Compound, Space group, System, Method, Remark, Magnetic moment per atom [μB/atom]
Mn2CuGe, P4/mmm, spins up-down-up-down, DFT-PBEsol, -, 0.00
Ti3VO8, C222, "-2.25% biaxial strain in the (100) plane, other dimensions held", DFT (r2SCAN), -, 0.08
Fe7Pd9, I4/mmm, ε_biax = +1% in the (110) plane, TM, not the ground state, 0.20
Pt4Ni5, I4/mmm, "ε_biax = +1.6% in the (001) plane, all other strains zero", BEEF-vdW, -, 0.55
TaFe, Pm-3m, parallel spin alignment, mTASK, -, 0.61
VMnCoPt, Pmmm, -, DFT (r2SCAN), doubtful, 0.70
Fe3As, P6_3/mmc, -, DFT (LDA), -, 1.74
Ir5Co, Amm2, spins parallel, AM05, -, 0.24
ZnCoS2, P-4m2, -, vdW-DF2, -, 0.00
Mn3Co2Ni7, Pmmm, at 12 GPa, DFT (LDA), -, 0.97
Ru2Co2Ag, I4mm, -, PBEsol+SOC, doubtful, 0.22
NbMn2Te6, C2/m, ε_biax = +0.8% in the (010) plane, r2SCAN+rVV10, -, 0.54